Calculated properties

AlBr3/Al3Ti(110) (Al-terminated); detailed balance with unit sticking on optB88-vdW//rev-vdW-DF2 (remark: the same calculation in rev-vdW-DF2 missed its lab check on binding energies); log₁₀ of the desorption rate coefficient in s⁻¹ at 200 °C: -5.7; log₁₀ of the desorption rate coefficient in s⁻¹ at 300 °C: -1.9; log₁₀ of the desorption rate coefficient in s⁻¹ at 400 °C: 0.8
MoCl3 adsorbed on Mo(110); detailed balance with unit sticking on RPBE//rev-vdW-DF2 (remark: the same calculation in rev-vdW-DF2 missed its lab check on binding energies; some starts fell apart, so it may be short-lived); log₁₀ of the desorption rate coefficient in s⁻¹ at 200 °C: -15.0; log₁₀ of the desorption rate coefficient in s⁻¹ at 300 °C: -9.2; log₁₀ of the desorption rate coefficient in s⁻¹ at 400 °C: -5.2
CH3C(CH3)O adsorbed on the Si-terminated C54 TiSi2(111) surface; detailed balance with unit sticking on r2SCAN+rVV10//rev-vdW-DF2 (remark: the same calculation in rev-vdW-DF2 missed its lab check on binding energies); log₁₀ of the desorption rate coefficient in s⁻¹ at 200 °C: 6.2; log₁₀ of the desorption rate coefficient in s⁻¹ at 300 °C: 8.3; log₁₀ of the desorption rate coefficient in s⁻¹ at 400 °C: 9.8
Ta(CH3)3Cl2 adsorbed on N-terminated ε-TaN(10-11); detailed balance with unit sticking on rev-vdW-DF2 (remark: this method missed its lab check on binding energies; some starts fell apart, so it may be short-lived); log₁₀ of the desorption rate coefficient in s⁻¹ at 200 °C: -15.9; log₁₀ of the desorption rate coefficient in s⁻¹ at 300 °C: -9.6; log₁₀ of the desorption rate coefficient in s⁻¹ at 400 °C: -5.3
CH2CHOH/W(110) adsorption system; detailed balance with unit sticking on r2SCAN+rVV10//rev-vdW-DF2 (remark: the same calculation in rev-vdW-DF2 missed its lab check on binding energies); log₁₀ of the desorption rate coefficient in s⁻¹ at 200 °C: -6.8; log₁₀ of the desorption rate coefficient in s⁻¹ at 300 °C: -2.5; log₁₀ of the desorption rate coefficient in s⁻¹ at 400 °C: 0.6
CH3CH(CH3)CHC(CH3)CH3/Ru(10-15) adsorption system; detailed balance with unit sticking on optB88-vdW//rev-vdW-DF2 (remark: the same calculation in rev-vdW-DF2 missed its lab check on binding energies); log₁₀ of the desorption rate coefficient in s⁻¹ at 200 °C: -1.7; log₁₀ of the desorption rate coefficient in s⁻¹ at 300 °C: 1.9; log₁₀ of the desorption rate coefficient in s⁻¹ at 400 °C: 4.4
CH3I adsorbed on Ru/Si-terminated CsCl-type RuSi(110); detailed balance with unit sticking on r2SCAN+rVV10//rev-vdW-DF2 (remark: the same calculation in rev-vdW-DF2 missed its lab check on binding energies); log₁₀ of the desorption rate coefficient in s⁻¹ at 200 °C: 5.9; log₁₀ of the desorption rate coefficient in s⁻¹ at 300 °C: 7.5; log₁₀ of the desorption rate coefficient in s⁻¹ at 400 °C: 8.5
SiHI3 on Si-terminated MnP-type RhSi(011), axes b < a < c; detailed balance with unit sticking on optB88-vdW//rev-vdW-DF2 (remark: the same calculation in rev-vdW-DF2 missed its lab check on binding energies; some starts fell apart, so it may be short-lived); log₁₀ of the desorption rate coefficient in s⁻¹ at 200 °C: 7.4; log₁₀ of the desorption rate coefficient in s⁻¹ at 300 °C: 9.0; log₁₀ of the desorption rate coefficient in s⁻¹ at 400 °C: 10.2
CH2NH/CoSi2(111) (Si-terminated); detailed balance with unit sticking on r2SCAN+rVV10//rev-vdW-DF2 (remark: the same calculation in rev-vdW-DF2 missed its lab check on binding energies); log₁₀ of the desorption rate coefficient in s⁻¹ at 200 °C: -1.5; log₁₀ of the desorption rate coefficient in s⁻¹ at 300 °C: 1.9; log₁₀ of the desorption rate coefficient in s⁻¹ at 400 °C: 4.2
Ir(MeCp)(chd) adsorbed on Ir(111), chd: 1,3-cyclohexadiene; detailed balance with unit sticking on r2SCAN+rVV10//rev-vdW-DF2 (remark: the same calculation in rev-vdW-DF2 missed its lab check on binding energies); log₁₀ of the desorption rate coefficient in s⁻¹ at 200 °C: 1.8; log₁₀ of the desorption rate coefficient in s⁻¹ at 300 °C: 4.6; log₁₀ of the desorption rate coefficient in s⁻¹ at 400 °C: 6.6
AlHI2 adsorbed on the Al/Ir termination of IrAl(110); detailed balance with unit sticking on optB88-vdW//rev-vdW-DF2 (remark: the same calculation in rev-vdW-DF2 missed its lab check on binding energies; a bond is so stretched that an adsorbate may be little more than its pieces; some starts fell apart, so it may be short-lived); log₁₀ of the desorption rate coefficient in s⁻¹ at 200 °C: -16.2; log₁₀ of the desorption rate coefficient in s⁻¹ at 300 °C: -10.4; log₁₀ of the desorption rate coefficient in s⁻¹ at 400 °C: -6.4
cyclic adsorbate cyclo[CH(CH3)CH2CH2CH2CH2] on a Rh(111) slab; detailed balance with unit sticking on r2SCAN+rVV10//rev-vdW-DF2 (remark: the same calculation in rev-vdW-DF2 missed its lab check on binding energies; the slab's lower magnetic state isn't used); log₁₀ of the desorption rate coefficient in s⁻¹ at 200 °C: 6.1; log₁₀ of the desorption rate coefficient in s⁻¹ at 300 °C: 7.9; log₁₀ of the desorption rate coefficient in s⁻¹ at 400 °C: 9.2
HCHO adsorbed on Si-terminated tetragonal MoSi2(112); detailed balance with unit sticking on RPBE//rev-vdW-DF2 (remark: the same calculation in rev-vdW-DF2 missed its lab check on binding energies); log₁₀ of the desorption rate coefficient in s⁻¹ at 200 °C: 5.7; log₁₀ of the desorption rate coefficient in s⁻¹ at 300 °C: 7.7; log₁₀ of the desorption rate coefficient in s⁻¹ at 400 °C: 9.1
AlCl3 adsorbate on γ-phase TiAl(110) with Al termination; detailed balance with unit sticking on rev-vdW-DF2 (remark: this method missed its lab check on binding energies); log₁₀ of the desorption rate coefficient in s⁻¹ at 200 °C: -4.1; log₁₀ of the desorption rate coefficient in s⁻¹ at 300 °C: -0.6; log₁₀ of the desorption rate coefficient in s⁻¹ at 400 °C: 1.9
C2H4 adsorbed on the Al/Rh termination of RhAl(110); detailed balance with unit sticking on optB88-vdW//rev-vdW-DF2 (remark: the same calculation in rev-vdW-DF2 missed its lab check on binding energies); log₁₀ of the desorption rate coefficient in s⁻¹ at 200 °C: 5.8; log₁₀ of the desorption rate coefficient in s⁻¹ at 300 °C: 7.6; log₁₀ of the desorption rate coefficient in s⁻¹ at 400 °C: 8.8
CH3C(O)CHCCH2 adsorbed on the Al/Sc termination of Al3Sc(111); detailed balance with unit sticking on RPBE//rev-vdW-DF2 (remark: the same calculation in rev-vdW-DF2 missed its lab check on binding energies); log₁₀ of the desorption rate coefficient in s⁻¹ at 200 °C: 1.0; log₁₀ of the desorption rate coefficient in s⁻¹ at 300 °C: 4.2; log₁₀ of the desorption rate coefficient in s⁻¹ at 400 °C: 6.4
CH3CH(CH3)NCHCHNC(CH2)CH3 adsorbed on δ-Ni2Si(100) (b < a < c setting) with Ni termination; detailed balance with unit sticking on optB88-vdW//rev-vdW-DF2 (remark: the same calculation in rev-vdW-DF2 missed its lab check on binding energies); log₁₀ of the desorption rate coefficient in s⁻¹ at 200 °C: -10.0; log₁₀ of the desorption rate coefficient in s⁻¹ at 300 °C: -4.6; log₁₀ of the desorption rate coefficient in s⁻¹ at 400 °C: -0.8
Al(C2H5)Cl2 adsorbed on Al-terminated Al3Ta(110); detailed balance with unit sticking on r2SCAN+rVV10//rev-vdW-DF2 (remark: the same calculation in rev-vdW-DF2 missed its lab check on binding energies); log₁₀ of the desorption rate coefficient in s⁻¹ at 200 °C: -5.0; log₁₀ of the desorption rate coefficient in s⁻¹ at 300 °C: -1.0; log₁₀ of the desorption rate coefficient in s⁻¹ at 400 °C: 1.7
CH3CH2CH3/Ni(111) adsorption system; detailed balance with unit sticking on rev-vdW-DF2 (remark: this method missed its lab check on binding energies); log₁₀ of the desorption rate coefficient in s⁻¹ at 200 °C: 11.7; log₁₀ of the desorption rate coefficient in s⁻¹ at 300 °C: 12.2; log₁₀ of the desorption rate coefficient in s⁻¹ at 400 °C: 12.5
CuI on the Al-terminated (001) surface of θ-phase CuAl2; detailed balance with unit sticking on optB88-vdW//rev-vdW-DF2 (remark: the same calculation in rev-vdW-DF2 missed its lab check on binding energies); log₁₀ of the desorption rate coefficient in s⁻¹ at 200 °C: -17.2; log₁₀ of the desorption rate coefficient in s⁻¹ at 300 °C: -11.5; log₁₀ of the desorption rate coefficient in s⁻¹ at 400 °C: -7.4
CH3NH2 adsorbed on the Al/Co termination of CoAl(110); detailed balance with unit sticking on RPBE//rev-vdW-DF2 (remark: the same calculation in rev-vdW-DF2 missed its lab check on binding energies); log₁₀ of the desorption rate coefficient in s⁻¹ at 200 °C: 12.6; log₁₀ of the desorption rate coefficient in s⁻¹ at 300 °C: 13.3; log₁₀ of the desorption rate coefficient in s⁻¹ at 400 °C: 13.7
CH2CCH2 adsorbed on Cu(111); detailed balance with unit sticking on r2SCAN+rVV10//rev-vdW-DF2 (remark: the same calculation in rev-vdW-DF2 missed its lab check on binding energies); log₁₀ of the desorption rate coefficient in s⁻¹ at 200 °C: 6.8; log₁₀ of the desorption rate coefficient in s⁻¹ at 300 °C: 8.5; log₁₀ of the desorption rate coefficient in s⁻¹ at 400 °C: 9.7
HF adsorbed on Si-terminated IrSi(011) (axes b < a < c); detailed balance with unit sticking on rev-vdW-DF2 (remark: this method missed its lab check on binding energies); log₁₀ of the desorption rate coefficient in s⁻¹ at 200 °C: 10.9; log₁₀ of the desorption rate coefficient in s⁻¹ at 300 °C: 11.3; log₁₀ of the desorption rate coefficient in s⁻¹ at 400 °C: 11.6
Si2Cl6 adsorbed on Si-terminated Mo5Si3(110); detailed balance with unit sticking on optB88-vdW//rev-vdW-DF2 (remark: the same calculation in rev-vdW-DF2 missed its lab check on binding energies); log₁₀ of the desorption rate coefficient in s⁻¹ at 200 °C: 10.2; log₁₀ of the desorption rate coefficient in s⁻¹ at 300 °C: 11.3; log₁₀ of the desorption rate coefficient in s⁻¹ at 400 °C: 12.0
Al(EtCp)(CH3)2 adsorbed on Al-terminated RuAl(100); detailed balance with unit sticking on optB88-vdW//rev-vdW-DF2 (remark: the same calculation in rev-vdW-DF2 missed its lab check on binding energies); log₁₀ of the desorption rate coefficient in s⁻¹ at 200 °C: 0.3; log₁₀ of the desorption rate coefficient in s⁻¹ at 300 °C: 3.7; log₁₀ of the desorption rate coefficient in s⁻¹ at 400 °C: 6.1
cyclo[CH2CH2CH2CH2CH2CH2]* on N/Ti-terminated TiN(100); detailed balance with unit sticking on rev-vdW-DF2 (remark: this method missed its lab check on binding energies); log₁₀ of the desorption rate coefficient in s⁻¹ at 200 °C: 10.6; log₁₀ of the desorption rate coefficient in s⁻¹ at 300 °C: 11.3; log₁₀ of the desorption rate coefficient in s⁻¹ at 400 °C: 11.8
(CH3)2NNH2 adsorbed on the Hf/N termination of HfN(100); detailed balance with unit sticking on rev-vdW-DF2 (remark: this method missed its lab check on binding energies; the program warned about an electronic state); log₁₀ of the desorption rate coefficient in s⁻¹ at 200 °C: 3.5; log₁₀ of the desorption rate coefficient in s⁻¹ at 300 °C: 6.0; log₁₀ of the desorption rate coefficient in s⁻¹ at 400 °C: 7.7
cyclo[CH2CH2CH2CH2CH2] adsorbed on Al/Ni-terminated NiAl(110); detailed balance with unit sticking on r2SCAN+rVV10//rev-vdW-DF2 (remark: the same calculation in rev-vdW-DF2 missed its lab check on binding energies); log₁₀ of the desorption rate coefficient in s⁻¹ at 200 °C: 11.5; log₁₀ of the desorption rate coefficient in s⁻¹ at 300 °C: 12.1; log₁₀ of the desorption rate coefficient in s⁻¹ at 400 °C: 12.5